crystal	case	functional	remark	result
zero-bias junction of FE Hf<sub>0.5</sub>Zr<sub>0.5</sub>O<sub>2</sub>(001) (Pca2_1) with O-terminated RuO<sub>2</sub>(100) on both sides	8 cation planes thick, ordered alloy, rutile RuO2 strained to fit the film, abrupt single-domain model, polarization counted from cubic fluorite, with 1/2 O added for each outermost cation at its top interface, polarized away from the top interface, planes counted from the interface that the polarization points away from	r2SCAN+rVV10	not checked against measurements; the film became distorted at an interface	Fermi-level density of states of cation layer 7 0.0026 per eV per cation; Fermi-level density of states of cation layer 8 0.053 per eV per cation
MFM capacitor at V = 0 (film: Pca21 ZrO<sub>2</sub> (001), both electrodes: Mo (110))	8 cation planes thick, bcc Mo strained to fit the film, abrupt single-domain model, polarization counted from cubic fluorite, with 1/2 O added and 1/2 H added for each outermost cation at its top interface, polarized away from the top interface, planes counted from the interface that the polarization points away from	r2SCAN+rVV10	not checked against measurements	Fermi-level density of states of cation layer 7 0.0079 per eV per cation; Fermi-level density of states of cation layer 8 0.15 per eV per cation
a shorted capacitor of polar (Pca21) HfO2 (001) between W(110) electrodes	8 cation planes thick, bcc W strained to fit the film, abrupt single-domain model, polarization counted from cubic fluorite, with 1/2 O added for each outermost cation at its top interface, polarized away from the top interface, planes counted from the interface that the polarization points away from	r2SCAN+rVV10	not checked against measurements	Fermi-level density of states of cation layer 7 0.0086 per eV per cation; Fermi-level density of states of cation layer 8 0.25 per eV per cation
short-circuited metal-insulator-metal stack (metal: Mo(110), insulator: wurtzite Al<sub>0.67</sub>Sc<sub>0.33</sub>N(0001))	8 cation planes thick, ordered alloy with zigzag chains of the rarer cation, bcc Mo strained to fit the film, single domain, with 1/3 F added for each outermost cation at its top interface, polarized toward the top interface, planes counted from the interface that the polarization points away from	r2SCAN+rVV10	not checked against measurements	Fermi-level density of states of cation layer 7 0.0058 per eV per cation; Fermi-level density of states of cation layer 8 0.033 per eV per cation
ferroelectric t-BaTiO<sub>3</sub>(001) (space group P4mm) between O-terminated IrO<sub>2</sub>(110) electrodes in short circuit	11 cation planes thick, ending in TiO2, rutile IrO2 strained to fit the film, abrupt single-domain model, polarity named as it started, planes counted from the interface that the polarization points away from	r2SCAN+rVV10	not checked against measurements; the film didn't stay uniform, so its phase and any polarization are only the starting ones	Fermi-level density of states of cation layer 7 4e-05 per eV per cation; Fermi-level density of states of cation layer 8 7.8e-06 per eV per cation; Fermi-level density of states of cation layer 9 0.00062 per eV per cation; Fermi-level density of states of cation layer 10 0.00055 per eV per cation; Fermi-level density of states of cation layer 11 0.042 per eV per cation
MFM capacitor at V = 0 (film: Pca21 Hf<sub>0.5</sub>Zr<sub>0.5</sub>O<sub>2</sub> (001), both electrodes: W (110))	8 cation planes thick, ordered alloy, bcc W strained to fit the film, abrupt single-domain model, polarization counted from cubic fluorite, with Zr in place of all the outermost cations at its top interface, polarized away from the top interface, planes counted from the interface that the polarization points away from	r2SCAN+rVV10	not checked against measurements	Fermi-level density of states of cation layer 7 0.0086 per eV per cation; Fermi-level density of states of cation layer 8 0.22 per eV per cation
MFM capacitor at V = 0 (film: Pca21 Hf<sub>0.5</sub>Zr<sub>0.5</sub>O<sub>2</sub> (001), both electrodes: Mo (110))	8 cation planes thick, ordered alloy, bcc Mo strained to fit the film, abrupt single-domain model, polarization counted from cubic fluorite, with Hf in place of all the outermost cations at its top interface, polarized toward the top interface, planes counted from the interface that the polarization points away from	r2SCAN+rVV10	not checked against measurements	Fermi-level density of states of cation layer 7 0.0088 per eV per cation; Fermi-level density of states of cation layer 8 0.16 per eV per cation
shorted parallel-plate capacitor made of (0001)-oriented WZ Ga<sub>0.67</sub>Sc<sub>0.33</sub>N and (001)-oriented, aluminum-terminated IrAl electrodes	8 cation planes thick, ordered alloy with zigzag chains of the rarer cation, CsCl-type IrAl strained to fit the film, abrupt single-domain model, planes counted from the interface that the polarization points away from	r2SCAN+rVV10	not checked against measurements	Fermi-level density of states of cation layer 7 0.0082 per eV per cation; Fermi-level density of states of cation layer 8 0.067 per eV per cation
zero-bias junction of FE Hf<sub>0.5</sub>Zr<sub>0.5</sub>O<sub>2</sub>(001) (Pca2_1) with Ta-terminated TaN(111) on both sides	8 cation planes thick, ordered alloy, rock-salt TaN strained to fit the film, abrupt single-domain model, polarization counted from cubic fluorite, with 1 O removed for each outermost cation at its top interface, polarized toward the top interface, planes counted from the interface that the polarization points away from	r2SCAN+rVV10	not checked against measurements; an electrode reconstructed	Fermi-level density of states of cation layer 7 0.044 per eV per cation; Fermi-level density of states of cation layer 8 0.25 per eV per cation